Relaxed structures from a DFT study of Cu on Ga's site at the Ga core of the Frank partial of vacancy type in GaAs (F-43m)

They can include metastable forms and reference structures, such as a clean host or a free molecule. Learned potentials proposed many of the starting structures, and made any amorphous part.

The defect in the dipole's cell (As308CuGa307, charge -1, net moment 1 μB), relaxed in r2SCAN:
616
Lattice="21.3215 -21.2769 -1.8854 20.0624 21.2769 1.9412 0 0 16.0337" pbc="T T T"
As 23.969 -11.873 0.05
Ga 26.289 -11.035 0.027
As 26.294 -8.58 0.031
Ga 28.543 -7.607 0.003
Ga 7.864 -6.642 0.044
As 21.704 -5.311 0.05
As 28.529 -5.204 0.013
Ga 24.004 -4.542 0.034
As 7.915 -4.171 0.032
Ga 30.57 -3.854 0.025
Ga 10.278 -3.617 -0.032
Ga 3.353 -2.957 0.031
As 24.084 -2.11 0.026
Ga 26.352 -1.247 0.028
As 3.499 -0.471 0.043
As 37.713 -0.355 0.05
As 19.105 -18.344 0.092
Ga 21.49 -17.58 0.094
As 21.582 -15.117 0.073
Ga 23.938 -14.335 0.06
Ga 16.941 -14.104 0.078
As 16.998 -11.638 0.07
Ga 19.343 -10.949 0.065
Ga 12.428 -10.405 0.078
As 19.375 -8.5 0.062
As 12.444 -7.949 0.089
Ga 21.698 -7.754 0.051
Ga 14.812 -7.389 0.059
As 33.051 -7.422 0.052
Ga 35.266 -6.251 0.056
As 14.847 -4.957 0.061
Ga 17.193 -4.326 0.067
As 35.278 -3.729 0.058
Ga 37.635 -2.851 0.057
As 17.25 -1.907 0.092
Ga 29.535 -1.692 0.129
Ga 19.568 -1.173 0.073
Ga 12.704 -0.593 0.095
Ga 14.958 2.122 0.216
As 12.602 1.739 0.869
Ga 9.472 7.582 1.789
As 7.361 6.189 1.94
As 14.091 7.662 1.925
As 9.53 10.041 1.881
Ga 11.676 11.362 1.921
Ga 27.459 -14.282 2.035
As 27.474 -11.78 2.041
Ga 29.683 -10.601 2.019
As 29.754 -8.137 2.038
Ga 25.145 -7.773 2.038
As 25.14 -5.329 2.033
Ga 27.396 -4.407 2.01
As 4.506 -3.836 2.033
Ga 6.894 -3.166 2.034
Ga 34.039 -2.918 2.049
As 27.719 -1.992 1.974
As 7.174 -0.651 2.023
As 34.064 -0.299 2.042
Ga 4.814 0.319 2.021
As 23.003 1.173 2.047
Ga 25.317 1.941 2.036
As 4.969 2.821 2.01
As 32.154 3.465 2.027
Ga 7.376 3.612 2.018
Ga 34.534 4.023 2.026
As 25.311 4.352 2.022
As 18.54 4.525 2.043
Ga 27.662 4.907 2.026
Ga 20.83 5.3 2.026
As 34.648 6.513 2.014
As 27.728 7.347 2.006
As 20.847 7.741 1.992
Ga 30.104 7.859 2.008
Ga 23.163 8.476 1.996
Ga 16.338 8.588 1.963
As 30.123 10.318 1.999
As 23.188 10.921 1.982
As 16.306 11.029 1.951
Ga 25.529 11.599 1.989
Ga 18.613 11.866 1.964
As 25.563 14.049 1.978
As 18.637 14.322 1.956
Ga 20.976 15.104 1.966
As 21.045 17.564 1.96
As 22.679 -18.406 2.103
Ga 17.932 -17.494 2.095
As 25.118 -15.144 2.067
As 18.06 -15.014 2.081
Ga 20.419 -14.279 2.078
As 20.475 -11.816 2.068
As 13.545 -11.337 2.071
Ga 22.811 -11.047 2.056
Ga 15.897 -10.716 2.074
As 22.836 -8.591 2.052
As 15.921 -8.265 2.075
As 8.958 -7.568 2.055
Ga 18.269 -7.621 2.067
Ga 11.307 -6.964 2.064
Ga 31.867 -6.72 2.061
As 18.297 -5.184 2.072
As 11.324 -4.48 2.07
Ga 20.613 -4.452 2.06
As 31.847 -4.199 2.076
Ga 13.732 -4.112 2.067
As 20.702 -2.016 2.067
As 13.707 -1.717 2.075
Ga 23.019 -1.257 2.057
Ga 16.086 -1.073 2.082
Ga 38.952 0.452 2.052
Ga 31.841 0.979 2.099
As 16.258 1.319 2.092
Ga 18.528 2.094 2.063
Ga 13.995 5.268 2.128
As 11.571 4.752 2.54
As 12.746 1.502 3.385
As 10.849 6.891 3.663
Ga 12.895 8.291 3.906
As 12.887 10.725 3.926
As 15.145 14.255 3.945
As 19.972 20.876 3.949
Ga 26.274 -11.03 4.045
As 26.283 -8.571 4.046
As 12.446 -7.939 4.045
Ga 28.505 -7.529 4.028
As 33.065 -7.443 4.042
As 28.509 -5.124 4.037
Ga 24.028 -4.541 4.048
As 35.274 -3.726 4.05
Ga 30.469 -3.596 4.041
Ga 3.353 -2.959 4.029
Cu 29.147 -1.582 4.017
Ga 26.455 -1.22 4.041
As 3.503 -0.475 4.001
Ga 1.163 0.397 3.996
Ga 35.36 0.506 4.037
As 26.434 1.158 4.049
Ga 21.872 2.012 4.049
Ga 15.043 2.115 4.028
As 8.554 2.616 4.046
As 35.616 3.042 4.033
Ga 3.748 3.655 3.996
As 28.754 4.064 4.035
As 21.92 4.449 4.036
Ga 31.131 4.475 4.038
Ga 24.229 5.184 4.04
Ga 17.434 5.348 4.046
As 31.209 6.935 4.018
Ga 33.572 7.477 4.02
As 24.275 7.617 4
As 17.44 7.781 3.987
Ga 26.617 8.266 3.987
Ga 19.737 8.585 3.997
As 26.643 10.703 3.986
As 19.749 11.034 3.975
Ga 29.016 11.247 4
Ga 15.129 11.779 3.953
Ga 22.076 11.795 3.983
As 22.12 14.252 3.973
Ga 24.474 14.967 3.983
Ga 17.464 15.131 3.957
As 17.502 17.599 3.95
Ga 19.87 18.399 3.958
As 19.106 -18.345 4.103
Ga 21.491 -17.583 4.107
As 21.579 -15.12 4.085
Ga 23.935 -14.339 4.075
Ga 16.94 -14.108 4.083
As 23.96 -11.875 4.063
As 17 -11.641 4.075
Ga 19.345 -10.948 4.073
Ga 12.434 -10.395 4.06
As 19.381 -8.497 4.07
Ga 21.705 -7.751 4.06
Ga 14.811 -7.37 4.084
Ga 7.857 -6.638 4.059
Ga 35.27 -6.248 4.057
As 21.721 -5.305 4.061
As 14.838 -4.932 4.094
Ga 17.19 -4.323 4.076
As 7.9 -4.163 4.063
Ga 37.631 -2.851 4.064
As 24.168 -2.108 4.052
As 17.248 -1.904 4.066
Ga 19.565 -1.168 4.056
Ga 12.708 -0.783 4.134
As 37.714 -0.355 4.055
Ga 8.248 0.114 4.148
As 30.57 0.277 4.054
As 19.568 1.264 4.091
As 15.17 4.509 4.088
Ga 10.268 -3.641 4.176
Ga 11.027 3.096 4.252
As 10.352 -1.221 4.815
Ga 28.713 1.737 4.765
Ga 9.557 7.34 5.787
As 9.597 9.89 5.832
As 7.348 6.153 5.901
As 13.992 7.531 5.939
Ga 11.68 11.335 5.925
Ga 27.494 -14.303 6.047
As 27.489 -11.797 6.035
Ga 29.713 -10.645 5.953
As 29.767 -8.166 5.997
Ga 31.866 -6.72 6.016
As 31.848 -4.196 6.009
As 4.469 -3.85 6.042
Ga 22.996 -1.268 6.044
Ga 4.666 0.34 6.031
Ga 31.923 0.849 6.003
As 22.959 1.161 6.046
Ga 25.244 1.904 6.036
As 4.952 2.823 6
As 32.153 3.4 6.026
Ga 7.376 3.605 6.018
Ga 34.519 4.015 6.035
As 25.347 4.335 6.026
Ga 27.686 5.026 6.009
Ga 20.814 5.289 6.04
As 34.648 6.506 6.026
As 27.715 7.432 6.005
As 20.86 7.732 5.998
Ga 30.107 7.877 6.016
Ga 16.25 8.52 5.98
Ga 23.173 8.476 6.002
As 30.13 10.332 6.008
As 23.19 10.919 5.989
As 16.282 10.983 5.962
Ga 25.534 11.58 5.996
Ga 18.592 11.844 5.975
As 25.562 14.035 5.99
As 18.627 14.307 5.964
Ga 20.968 15.096 5.972
As 21.043 17.559 5.963
As 22.691 -18.405 6.115
Ga 17.93 -17.492 6.103
As 25.136 -15.145 6.076
As 18.057 -15.012 6.09
Ga 20.415 -14.278 6.087
As 20.473 -11.815 6.078
As 13.534 -11.319 6.078
Ga 22.807 -11.044 6.067
Ga 15.894 -10.73 6.079
As 22.834 -8.588 6.066
As 15.922 -8.285 6.076
Ga 25.143 -7.768 6.053
As 8.971 -7.576 6.061
Ga 18.267 -7.626 6.075
Ga 11.356 -7.092 6.077
As 25.14 -5.324 6.062
As 18.292 -5.191 6.076
As 11.409 -4.664 6.084
Ga 20.608 -4.459 6.064
Ga 27.396 -4.396 6.06
Ga 13.745 -4.01 6.1
Ga 6.836 -3.166 6.064
Ga 34.055 -2.938 6.055
As 20.675 -2.025 6.061
As 27.74 -1.985 6.099
As 13.856 -1.565 6.141
Ga 16.206 -1.031 6.086
As 6.924 -0.635 6.084
As 34.137 -0.333 6.054
Ga 38.96 0.45 6.06
As 16.06 1.372 6.133
Ga 18.395 2.109 6.078
As 18.511 4.536 6.069
Ga 13.896 5.081 6.074
As 12.108 3.433 6.386
Ga 28.631 1.802 7.247
As 10.383 -1.185 7.342
As 10.705 6.871 7.841
Ga 12.829 8.214 7.935
As 12.871 10.677 7.932
Ga 26.289 -11.036 8.046
Ga 28.543 -7.608 8.028
As 33.052 -7.423 8.028
As 28.528 -5.206 8.045
As 7.915 -4.171 8.049
Ga 10.278 -3.616 7.985
Ga 3.353 -2.956 8.047
Ga 29.54 -1.699 7.969
Ga 26.353 -1.246 8.026
Ga 8.335 0.21 7.963
Ga 1.162 0.398 8.036
As 30.552 0.486 8.029
As 26.411 1.14 8.03
As 8.587 2.825 8.045
As 35.616 3.041 8.04
Ga 3.768 3.655 8.006
As 28.738 4.1 8.005
As 21.928 4.446 8.038
Ga 31.126 4.466 8.012
Ga 24.234 5.185 8.013
As 31.208 6.93 8.018
Ga 33.567 7.489 8.024
As 24.272 7.616 8.012
As 17.448 7.781 7.981
Ga 26.616 8.257 8.025
Ga 19.744 8.582 7.991
As 26.64 10.695 8.009
As 19.75 11.03 7.98
Ga 29.01 11.244 8.01
Ga 15.109 11.765 7.956
Ga 22.074 11.79 7.989
As 15.139 14.249 7.95
As 22.111 14.246 7.98
Ga 24.46 14.956 7.987
Ga 17.46 15.129 7.964
As 17.504 17.6 7.955
Ga 19.876 18.402 7.965
As 19.997 20.88 7.957
As 19.105 -18.344 8.109
Ga 21.49 -17.58 8.111
As 21.581 -15.117 8.09
Ga 23.938 -14.335 8.077
Ga 16.94 -14.105 8.094
As 23.969 -11.873 8.067
As 16.997 -11.639 8.087
Ga 19.342 -10.95 8.082
Ga 12.427 -10.406 8.094
As 26.294 -8.581 8.051
As 19.375 -8.5 8.08
As 12.444 -7.95 8.106
Ga 21.698 -7.754 8.071
Ga 14.812 -7.39 8.076
Ga 7.864 -6.641 8.06
Ga 35.267 -6.252 8.065
As 21.704 -5.311 8.072
As 14.847 -4.957 8.077
Ga 24.004 -4.542 8.063
Ga 17.193 -4.326 8.082
Ga 30.571 -3.861 8.061
As 35.279 -3.73 8.062
Ga 37.636 -2.852 8.072
As 24.085 -2.11 8.067
As 17.249 -1.907 8.103
Ga 19.567 -1.174 8.079
Ga 12.704 -0.592 8.11
As 3.499 -0.471 8.06
As 37.716 -0.356 8.069
Ga 35.363 0.508 8.062
As 19.574 1.258 8.051
Ga 21.876 2.009 8.051
As 15.112 4.525 8.117
Ga 17.39 5.351 8.078
Ga 14.959 2.121 8.232
Ga 10.732 4.364 8.159
As 12.603 1.74 8.886
Ga 9.472 7.581 9.8
As 14.091 7.662 9.939
As 9.53 10.041 9.887
Ga 11.677 11.362 9.919
Ga 29.689 -10.617 10.032
As 29.766 -8.159 10.05
Ga 27.418 -4.378 10.043
As 4.506 -3.836 10.049
As 27.723 -1.949 10.047
As 7.175 -0.651 10.04
Ga 4.814 0.319 10.038
Ga 31.868 0.976 10.046
Ga 25.31 1.943 10.041
As 4.97 2.821 10.027
As 32.153 3.464 10.037
Ga 7.376 3.613 10.034
Ga 34.535 4.023 10.041
As 25.304 4.353 10.038
Ga 27.653 4.912 10.028
Ga 20.83 5.3 10.04
As 7.361 6.189 9.954
As 34.648 6.512 10.03
As 27.726 7.349 10.019
As 20.847 7.741 10.008
Ga 30.104 7.856 10.024
Ga 23.163 8.476 10.012
Ga 16.339 8.587 9.979
As 30.123 10.316 10.016
As 23.188 10.921 9.998
As 16.306 11.029 9.965
Ga 25.529 11.598 10.002
Ga 18.613 11.866 9.98
As 25.563 14.048 9.993
As 18.637 14.322 9.971
Ga 20.976 15.103 9.983
As 21.045 17.564 9.975
As 22.68 -18.407 10.12
Ga 17.933 -17.494 10.112
As 25.118 -15.146 10.084
As 18.06 -15.014 10.098
Ga 20.42 -14.278 10.095
Ga 27.46 -14.286 10.052
As 20.477 -11.814 10.085
As 27.475 -11.786 10.057
As 13.543 -11.34 10.088
Ga 22.814 -11.043 10.073
Ga 15.895 -10.719 10.091
As 22.841 -8.586 10.071
As 15.919 -8.267 10.091
Ga 25.152 -7.762 10.056
As 8.958 -7.569 10.072
Ga 18.266 -7.623 10.085
Ga 11.307 -6.964 10.081
Ga 31.897 -6.773 10.057
As 25.156 -5.314 10.059
As 18.291 -5.186 10.089
As 11.323 -4.479 10.086
Ga 20.605 -4.454 10.078
As 31.896 -4.271 10.063
Ga 13.732 -4.112 10.083
Ga 6.894 -3.166 10.051
Ga 34.06 -2.936 10.065
As 20.677 -2.017 10.081
As 13.706 -1.717 10.09
Ga 22.982 -1.251 10.068
Ga 16.084 -1.073 10.095
As 34.071 -0.31 10.06
Ga 38.953 0.452 10.07
As 22.994 1.177 10.06
As 16.259 1.319 10.109
Ga 18.528 2.094 10.076
As 18.54 4.525 10.059
Ga 13.995 5.268 10.143
As 11.57 4.753 10.553
As 12.747 1.503 11.403
As 10.848 6.892 11.677
Ga 12.893 8.293 11.918
As 12.884 10.727 11.932
Ga 28.518 -7.577 12.044
Ga 3.354 -2.96 12.045
Ga 29.519 -1.7 12.034
As 3.504 -0.476 12.017
Ga 1.165 0.396 12.014
Ga 15.044 2.117 12.045
Ga 3.749 3.654 12.013
As 31.208 6.928 12.035
Ga 33.571 7.475 12.037
As 24.273 7.618 12.017
As 17.439 7.782 12.004
Ga 26.614 8.268 12.001
Ga 19.737 8.584 12.014
As 26.642 10.704 12.002
As 19.749 11.033 11.992
Ga 29.016 11.246 12.017
Ga 15.129 11.778 11.967
Ga 22.076 11.795 12
As 15.145 14.254 11.957
As 22.12 14.252 11.99
Ga 24.474 14.966 12
Ga 17.464 15.13 11.972
As 17.504 17.598 11.965
Ga 19.871 18.399 11.975
As 19.972 20.876 11.967
As 19.106 -18.345 12.12
Ga 21.492 -17.583 12.124
As 21.58 -15.119 12.102
Ga 23.936 -14.34 12.092
Ga 16.939 -14.11 12.1
As 23.961 -11.876 12.08
As 16.998 -11.643 12.092
Ga 19.344 -10.951 12.089
Ga 26.276 -11.036 12.062
Ga 12.433 -10.395 12.077
As 26.284 -8.578 12.063
As 19.378 -8.501 12.086
As 12.445 -7.939 12.062
Ga 21.702 -7.755 12.076
As 33.077 -7.464 12.06
Ga 14.809 -7.371 12.101
Ga 7.857 -6.637 12.076
Ga 35.277 -6.261 12.075
As 21.711 -5.311 12.077
As 28.504 -5.183 12.054
As 14.835 -4.934 12.11
Ga 24.015 -4.544 12.065
Ga 17.185 -4.324 12.093
As 7.9 -4.163 12.08
Ga 30.556 -3.864 12.057
As 35.286 -3.736 12.068
Ga 37.64 -2.851 12.081
As 24.094 -2.111 12.069
As 17.237 -1.905 12.083
Ga 19.549 -1.166 12.072
Ga 26.368 -1.249 12.061
As 37.712 -0.354 12.073
As 30.536 0.488 12.062
Ga 35.357 0.509 12.057
As 26.397 1.137 12.06
As 19.563 1.265 12.107
Ga 21.866 2.017 12.063
As 8.556 2.616 12.062
As 35.615 3.043 12.051
As 28.736 4.105 12.057
As 15.17 4.511 12.105
As 21.917 4.451 12.052
Ga 31.124 4.466 12.055
Ga 24.226 5.187 12.057
Ga 17.434 5.348 12.062
Ga 10.268 -3.641 12.193
Ga 12.71 -0.783 12.152
Ga 8.249 0.114 12.165
Ga 11.029 3.097 12.268
As 10.354 -1.222 12.832
Ga 28.612 1.813 12.821
Ga 9.56 7.334 13.803
As 9.601 9.879 13.848
As 7.35 6.15 13.918
Ga 11.686 11.32 13.942
Ga 29.719 -10.661 13.973
As 29.778 -8.187 14.018
Ga 4.667 0.339 14.047
As 4.953 2.822 14.017
Ga 7.377 3.603 14.035
As 25.343 4.336 14.043
Ga 27.674 5.051 14.039
As 34.646 6.505 14.044
As 13.988 7.538 13.956
As 27.711 7.45 14.027
As 20.86 7.733 14.015
Ga 30.106 7.876 14.033
Ga 16.249 8.521 13.997
Ga 23.172 8.477 14.02
As 30.13 10.332 14.024
As 23.189 10.92 14.006
As 16.279 10.984 13.979
Ga 25.534 11.58 14.013
Ga 18.59 11.844 13.992
As 25.562 14.035 14.007
As 18.625 14.306 13.981
Ga 20.968 15.095 13.989
As 21.043 17.558 13.98
As 22.691 -18.406 14.132
Ga 17.93 -17.492 14.12
As 25.137 -15.147 14.092
As 18.057 -15.011 14.107
Ga 20.416 -14.277 14.103
Ga 27.494 -14.307 14.065
As 20.475 -11.813 14.094
As 27.49 -11.802 14.053
As 13.533 -11.319 14.095
Ga 22.81 -11.04 14.084
Ga 15.893 -10.732 14.096
As 22.84 -8.583 14.081
As 15.92 -8.286 14.093
Ga 25.15 -7.757 14.068
As 8.971 -7.575 14.078
Ga 18.264 -7.628 14.091
Ga 11.356 -7.093 14.094
Ga 31.895 -6.77 14.055
As 25.156 -5.309 14.069
As 18.287 -5.193 14.093
As 11.409 -4.664 14.101
Ga 20.6 -4.46 14.08
Ga 27.417 -4.369 14.061
As 31.894 -4.263 14.057
Ga 13.745 -4.01 14.118
As 4.47 -3.851 14.059
Ga 6.836 -3.166 14.081
Ga 34.075 -2.951 14.073
As 20.649 -2.026 14.081
As 27.742 -1.944 14.058
Ga 22.959 -1.263 14.066
Ga 16.206 -1.031 14.108
As 6.925 -0.635 14.101
As 34.128 -0.34 14.071
Ga 38.96 0.45 14.078
Ga 31.923 0.855 14.074
As 22.944 1.166 14.065
Ga 25.228 1.904 14.054
Ga 18.395 2.109 14.098
As 32.15 3.401 14.05
Ga 34.521 4.013 14.054
As 18.511 4.536 14.087
Ga 13.897 5.087 14.091
Ga 20.814 5.289 14.06
As 13.856 -1.566 14.16
As 16.06 1.373 14.151
As 12.107 3.442 14.403
Ga 28.617 1.809 15.295
As 10.383 -1.186 15.36
As 10.704 6.873 15.862
Ga 8.335 0.21 15.981
As 26.397 1.139 16.046
Ga 3.768 3.654 16.022
As 28.735 4.112 16.025
Ga 31.125 4.468 16.042
Ga 24.234 5.184 16.034
As 31.208 6.931 16.036
Ga 33.567 7.489 16.042
As 24.272 7.616 16.03
As 17.447 7.782 15.998
Ga 12.827 8.216 15.957
Ga 19.743 8.582 16.009
As 12.868 10.679 15.96
As 26.639 10.699 16.029
As 19.749 11.03 15.997
Ga 29.01 11.244 16.027
Ga 15.108 11.763 15.976
Ga 22.074 11.79 16.007
As 15.138 14.248 15.973
As 22.111 14.246 15.997
Ga 24.46 14.956 16.004
Ga 17.46 15.128 15.982
As 17.505 17.599 15.975
Ga 19.877 18.401 15.983
As 19.997 20.88 15.974
Ga 1.162 0.398 16.053
As 30.539 0.499 16.083
Ga 35.358 0.507 16.086
As 19.574 1.258 16.072
Ga 21.875 2.01 16.076
As 8.588 2.825 16.063
As 35.616 3.041 16.058
As 21.928 4.446 16.058
As 15.111 4.527 16.134
Ga 17.389 5.352 16.096
Ga 26.614 8.263 16.051
Ga 10.732 4.368 16.181
